Simulation summary

GGA-PBEsol gives PbSi3C3Sn (P3m1) a density of states within about 0.2 eV of the Fermi energy of 0.225 states/eV per atom.

PET-MAD-S 1.6 (machine-learned potential) predicts that dolomite-type SrB2SnO6 (+2% biaxial strain in the (0001) plane) has an energy relative to the unstrained structure of 6.713 meV per atom and a half-trace of the in-plane stress tensor (compression negative) of 4.582 GPa.

GGA-PBE predicts that PbAl2SnO6 (P4/mmm) (at 1.5 GPa) has a calculated band gap Eg of 0.0 eV.

MACE-MPA-0 (machine-learned potential) predicts that Hf8Al2C3N3 (P-3m1) has a Hill shear modulus of 119.2 GPa, a modulus of elasticity (Hill average) of 295.3 GPa, an elastic tensor component C11 of 361.1 GPa, an elastic tensor component C12 of 107.5 GPa, an elastic tensor component C13 of 115.5 GPa and an elastic tensor component C33 of 303.0 GPa.

GGA-PBEsol gives TaN (P63/mmc) (on the lattice of MoN) a density of states within about 0.2 eV of the Fermi energy of 0.203 states/eV per atom, a Hill shear modulus of 277.6 GPa, a modulus of elasticity (Hill average) of 701.9 GPa, an elastic tensor component C11 of 766.4 GPa, an elastic tensor component C12 of 377.9 GPa and an elastic tensor component C13 of 285.5 GPa. Experiment gives unstrained TaN (hcp) a Young's modulus of 575.6 GPa.

r2SCAN+rVV10 gives ScInSiS (P3m1) a formation energy from the elements of -0.8 eV/atom.

HSE06@PBE gives paraelectric LiNbO3 (R-3c) (at 5 GPa) a calculated band gap Eg of 4.5 eV. Experimentally, LiNbO3 (R3c) at ambient pressure has an optical gap of 3.78 eV.

PW91 predicts that MnIr2NiAl4 (Cmmm) has a magnetic moment of 0.1 μ_B/atom.

vdW-DF predicts that In3GaTe4 (I422) has a hole effective mass (harmonic mean over directions) of 0.529 mₑ.

GGA-PBE predicts that half-Heusler IrMnSb has a magnetic moment of 1.0 μ_B/atom. When IrMnSb (F-43m) is measured, the saturation moment per atom is 1.27 μB (C1_b half-Heusler).

RPBE predicts that SnMgSeTe (P3m1) (on the lattice of PbMgSeTe) has a hole effective mass (harmonic mean over directions) of 0.489 mₑ.

GFN1-xTB (tight binding) predicts that ZrTi3O8 (P1) (+0.5% biaxial strain in the (001) plane) (remark: doubtful: it relaxed to a cell whose proportions differ from the given one's by over 8%) has a hole effective mass (harmonic mean over directions) of 1.589 mₑ, an energy relative to the unstrained structure of -1.550 meV per atom and a half-trace of the in-plane stress tensor (compression negative) of -2.118 GPa.

r²SCAN predicts that In5AlN6 (P-4m2) (+1.5% biaxial strain in the (001) plane) has a cell parameter a of 3.505 Å, a c-axis length of 14.44 Å, a crystal density of 6.412 g/cm3, a nearest-neighbor distance averaged over all atoms of 2.112 Å, a shortest bond length from N to its first coordination sphere of 1.959 Å and a longest center-to-vertex distance in the N coordination polyhedron of 2.169 Å.

HSE06@PBE gives CaCd2ZnO4 (Pm) a calculated band gap Eg of 2.0 eV.

GGA-PBEsol gives TiVGe4 (F222) (-0.8% biaxial strain in the (001) plane) a density of states within about 0.2 eV of the Fermi energy of 0.404 states/eV per atom and a half-trace of the in-plane stress tensor (compression negative) of -2.013 GPa.

GGA-PBE predicts that Fe2WMoO8 (P2) (+1.6% biaxial strain in the (010) plane) has a longest center-to-vertex distance in the O coordination polyhedron of 2.158 Å and an out-of-plane strain ε⊥ for the (010) orientation of -1.537 %.